DFT results

Compound	Space group	System	Functional	Remark	Result
TiSi2(001) (Strukturbericht C54, clean surface)	-	C atom (bonded to 3 H and N; one of 6 alike) of intact adsorbed ZrCp(NMe2)3, coverage 0.64 per nm²	r2SCAN ΔSCF on r2SCAN+rVV10 geometries	its lab check passed, but had no case like this; the thin slab distorts; the surface is metastable, as it has a lower form; at best metastable, as a reacted form is lower	BE(C 1s) relative to the Fermi edge with single-line experimental calibration 285.93 eV
otherwise H-covered Si(110)	-	gain peak (mostly the Si-H stretch of SiH2 bonded to C and Ge) in the infrared difference spectrum (after less before, reacting groups only, field normal to the surface, 20 cm-1 line width) of the step SiH3CH3(g) → SiH2CH3* + H* (at two bonded surface atoms (bare Ge and bare Ge)), 1.3 nm² cell	r2SCAN+rVV10	not checked against measurements; the product may have lower forms	ΔIIR gained per cell (equal-height single line) 3.9 km/mol
diffusion of the interstitial B along the (112)[1-10] symmetric tilt grain boundary in C11b MoSi2	-	-	DFT-PBEsol	not checked against measurements	defect formation energy at the boundary minus that of the same defect in bulk MoSi2 -1.48 eV
wurtzite ZnO	P63mc	interstitial hydrogen atom paired with a nitrogen atom occupying an oxygen lattice site, net spin 1 μB at charge +3 and 0 μB at charge +2	HISS + one-dimensional multiphonon theory with HSE06 coupling	one charge is never the lowest (negative U); the pair isn't bound at some charges; from an extrapolated curve; other routes probably dominate; such values missed their lab check badly, and real capture can be far faster	electron trapping cross-section at room temperature, direct multiphonon mechanism, trap charge +3 before capture 4.6e-20 cm²
amorphous Ga-Zn oxide (Ga:Zn = 1:1)	-	hydroxyl's O at interstitial H (charge +1)	r2SCAN with half a core hole	such values missed their lab check; a learned potential made the glass; some sites include a lasting rearrangement of the glass	E_centroid (O K-edge XAS, 528–548 eV, 1 eV broadening, calibrated to expt. ZnO peak, avg. of the 6 sites bonded to 2 Ga) 540.53 eV; mean O K-edge absorption centroid energy of the 12 O atoms bonded to 1 Ga and 1 Zn (window 528–548 eV, broadening 1 eV, energy scale calibrated to the measured peak of ZnO) 540.33 eV; mean O K-edge absorption centroid energy of the 9 O atoms bonded to 1 Ga and 2 Zn (window 528–548 eV, broadening 1 eV, energy scale calibrated to the measured peak of ZnO) 540.30 eV; E_centroid (O K-edge XAS, 528–548 eV, 1 eV broadening, calibrated to expt. ZnO peak, avg. of the 5 sites bonded to 3 Zn) 539.99 eV; average defect-induced shift in the oxygen K-edge absorption onset over 32 sites, each referenced to the same atom without the defect 1.92 eV; minimum signed shift among 32 sites of the O K-edge NEXAFS onset from that of the same atom in the defect-free cell 1.08 eV
tetragonal P42/nmc phase of Hf0.5Zr0.5O2 with Al (3.12% of cation sites) and Sc (3.12% of cation sites), charge-balanced by vacancies on 1.56% of the O sublattice	-	stress-free, one quasi-random Hf15Zr15AlScO63 cell	HSE06 on r2SCAN+rVV10 geometries	the same calculation in r2SCAN+rVV10 missed its lab check	total energy difference with respect to the polar Pca2_1 polymorph 24.3 meV per formula unit
Co(CO)3(NO) adsorbed on Si-terminated CoSi2(111) precovered with 8.1 Cl per nm²	-	1.12 nm² cell	optB88-vdW//rev-vdW-DF2	the same calculation in rev-vdW-DF2 missed its lab check on clean surfaces; the surface itself rearranges	Ead (negative = bound) -0.43 eV; ΔΔE_ads vs. clean surface (positive = weaker binding) 0.09 eV
AlH(CH3)(ads) on (Al,Ni)-terminated NiAl(110) with CH3(ads) already present at 5.3 nm⁻²	-	0.94 nm² cell	rev-vdW-DF2	this method missed its lab check on clean surfaces	energy of formation from Al(s) and CH4(g) -0.55 eV; ΔΔE_ads vs. clean surface (positive = weaker binding) -0.06 eV
(101) surface of α-cristobalite SiO2 with 4.9 Q³ silanols/nm²	-	band of the O-H stretch of hydrogen-bonded OH bonded to Al and Si (one mode per cell) at the reacting site after the step O-SiMe3* + AlCl3 → O-AlCl2* + SiMe3Cl (earlier: SiMe3(NMe2) binds at O-H and loses NMe2 as HNMe2), 1.6 nm² cell	rev-vdW-DF2	the product may have lower forms	average bond length for the stretching mode 1.008 angstrom
zinc-blende Si0.5Ge0.5	-	iridium atom occupying a silicon lattice site, an ordered alloy, net spin 0 μB at charge +1 and 1 μB at charge 0	HISS	such values missed their lab check	vertical emission energy for recombination of a conduction band electron with the defect in charge state +1 0.60 eV; vertical electron photoionization energy of the defect in charge state 0 0.87 eV; vertical emission energy for recombination of a valence band hole with the defect in charge state 0 0.48 eV; vertical photoionization energy for hole emission from charge state +1 0.75 eV
Ir	Fm-3m	cleavage through a sheet of Fe on Ir sites in the (111) plane, 3.91 Fe per nm² or 1 per 4 primitive cells of the plane, neutral cell, cut between atomic planes 2.22 Å apart	RPBE on rescaled r2SCAN geometries	the same calculation in r2SCAN missed its lab check	relaxed ΔW_sep per Fe atom (bulk-to-surface E_seg, negative if embrittling) 0.10 eV; relative change in relaxed W_sep vs. the pure crystal 1.5 %
C on Si's site near the interface of nitrided SiO2 on the polar faces of 4H-SiC	-	1.1 Å into the 4H-SiC from interface 2, the C face, (000-1), of 4H-SiC against nitrided SiO2, at a site bonded to 2 C + 2 N, Fermi level at the VBM of 4H-SiC, against graphite and Si	DFT-r2SCAN	one site in one model; includes a wider rearrangement of the stack; its rebonding leaves an atom further out short of a bond; not converged with the cell's size; not checked against measurements	defect formation energy E_f for q = +2 3.93 eV